Calculated properties

We ran LDA on the face-centered cubic Al (110) surface (film 7.1 angstroms in thickness) and found that its density of states within about 0.2 eV of the Fermi level is 0.395 states/eV per atom.
When the WMoSi$_{4}$ (100) surface (C2/m) (film 3.9 angstroms in thickness) is calculated with RPBE, the density of states within about 0.2 eV of the Fermi level is 1.069 states/eV per atom.